Calculations on the AsLa<sub>4</sub>Te<sub>3</sub> (10-10) surface in R-3m (5.1 Å film) with HSE06 hybrid DFT yield a theoretical VBM–CBM gap of 0.0 eV.
Calculations on Cd substituting for Si in diamond cubic Si in Fd-3m (1 in 54) with r2SCAN meta-GGA (remark: doubtful: the moment doesn't fit the electron count, so bands are partly filled on this k-mesh) yield a net magnetic moment of the simulation cell (spin only) of 1.25 Bohr magnetons and a largest local spin magnetic moment μ<sub>spin</sub> of 0.088 Bohr magnetons.
With MS-B86bl, we obtain for the Ga<sub>3</sub>MgPt (1 0 0) surface in I4mm (3.8 Å film) a density of electronic states g(E) within roughly 0.2 eV on either side of the Fermi level of 0.466 states/eV per atom.
Calculations on Re<sub>Mn</sub> in GeLaMn<sub>2</sub>Si in I4mm (1 in 10) with HSE06 hybrid DFT yield a density of electronic states g(E) within roughly 0.4 eV on either side of the Fermi level of 0.305 states/eV per atom, a spin polarization near the Fermi level of -19.33 %, a net magnetic moment of the simulation cell (spin only) of 37.12 Bohr magnetons and a largest local spin magnetic moment μ<sub>spin</sub> of 4.251 Bohr magnetons.
Calculations on Cr<sub>2</sub>InO<sub>12</sub>Sc<sub>3</sub> in Amm2 with r2SCAN meta-GGA (remark: doubtful) yield a hole effective mass (harmonic mean over directions) of 2.067 m0.
Calculations on ZrCrAlC in P-6m2 with PBEsol+DMFT yield a largest persistent d-electron local moment in the paramagnet of 1.037 Bohr magnetons and a largest instantaneous d-shell magnetic moment of 2.211 Bohr magnetons.
Calculations on Nb<sub>2</sub>S<sub>6</sub>W in C2/m with r2SCAN-L yield a theoretical VBM–CBM gap of 0.0 eV.
Calculations on N<sub>C</sub> in AlC<sub>2</sub>V<sub>3</sub> in P6<sub>3</sub>/mmc (1 in 16) with r2SCAN+rVV10 yield a density of electronic states g(E) within roughly 0.4 eV on either side of the Fermi level of 0.485 states/eV per atom.
Calculations on Cr<sub>6</sub>Ta<sub>7</sub> in R-3m with MACE-MPA-0 (machine-learned potential) yield a bulk modulus K of 216 GPa.
With r2SCAN meta-GGA, we obtain for Ni<sub>Fe</sub><sup>0</sup> (next to 2 Co and 10 Ni) in Co<sub>2</sub>Fe<sub>3</sub>Ni<sub>6</sub>Pt in Pmm2 (48-atom cell, from the pure elements) a formation energy E<sub>f</sub> of 0.7 eV.
Calculations on AlC<sub>2</sub>InV<sub>4</sub> in P-6m2 with r2SCAN+D3(BJ)-ATM yield a heat of formation of -0.5 eV/atom.
Calculations on monoclinic BaIrO3 in C2/m with r2SCAN+rVV10 (remark: doubtful: it includes the strain energy of another functional's geometry) yield a heat of formation of -1.9 eV/atom.
With HSE06 hybrid DFT, we obtain for Ag<sub>2</sub>Ni<sub>3</sub>Rh in P1 a theoretical VBM–CBM gap of 0.0 eV.
With HSE06+D3(BJ), we obtain for a sheet of Ta2W2MoS10 in Cm (1 layer) (remark: doubtful: it includes the strain energy of another functional's geometry) a heat of formation of -1.0 eV/atom.
With HSE06 hybrid DFT, we obtain for AgAuLiO<sub>4</sub>P in I-4 a theoretical VBM–CBM gap of 1.7 eV.
Calculations on the (10-10) surface of Y3PdIn2Al3 in P-62m (12.3 Å film) with HSE06 hybrid DFT yield a theoretical VBM–CBM gap of 0.0 eV.